Formula, Space group, Case, Theory, Remark, Result
Pd₈VNb, Cmmm, -, DFT-HSE06, -, calculated bandgap 0.00 eV
GaZnTi₆, Pm3̄, -, HSEsol, -, D(E) averaged from about 0.2 eV below to about 0.2 eV above EF 0.509 states/eV per atom; shear modulus (VRH average) 81.70 GPa; Young's modulus (Voigt–Reuss–Hill average) 202.7 GPa; elastic tensor component C11 249.7 GPa; elastic tensor component C12 70.66 GPa; elastic tensor component C44 76.85 GPa
LiCaZn4Ga2Al2, C222, -, MACE-MPA-0 (machine-learned potential), -, V/N 18.8 Å3/atom
GaInSe₂I₂, Cm, -, rVV10, -, electron effective mass 0.17 m₀
W₂TaC₂, Immm, -, DFT (LDA), -, ΔEf -0.23 eV per atom
GaSeF, R3m, at 6 GPa, rVV10, -, frequency of the lowest Γ-point optical mode (negative values denote imaginary frequencies) 126.4 cm^-1
Na₂KSb, Fm3̄m, +1.6% biaxial strain in the (001) plane, DFT-PBEsol, without LO-TO splitting, highest optical phonon frequency at Γ 147 cm^-1
Rh₆Sc₂B, Fm3̄m, -, HISS, -, D(E) averaged from about 0.2 eV below to about 0.2 eV above EF 0.440 states/eV per atom
Zn₃BeSe₃Te, Pmm2, -, DFT-HSE06, -, calculated bandgap 2.31 eV
ZnLa₂Si, Amm2, -, DFT-PBEsol, without LO-TO splitting, highest optical phonon frequency at Γ 286 cm^-1
yttrium orthovanadate, I4₁/amd, -, WC, doubtful: it includes the strain energy of another functional's geometry, ΔEf -3.06 eV per atom
InGaNAs, Pmn2₁, -3% biaxial strain in the (001) plane, DFT-HSE06, -, V/N 18.2 Å3/atom
MnScAsO, P4/nmm, -0.5% biaxial strain in the (001) plane, DFT-r2SCAN, -, V/N 15.3 Å3/atom
ordered Hg₀.₅Zn₀.₅S, Pna2₁, -, Stillinger-Weber (force field), -, shear modulus (VRH average) 20.49 GPa; Young's modulus (Voigt–Reuss–Hill average) 55.98 GPa; Poisson's ratio from the Hill-averaged bulk and shear moduli 0.366; polycrystalline longitudinal sound velocity 3.972 km s⁻¹; S-wave velocity of the polycrystalline material 1.827 km s⁻¹; θD from elastic constants 217.7 K
Sr₂As₂O₂S₃, C2/m, -, DFT-PBEsol, -, ΔEf -1.52 eV per atom
CAsO₃, R3̄m, -, r²SCAN+D3(BJ)-ATM, -, reciprocal of the direction-averaged inverse hole effective mass 0.706 m₀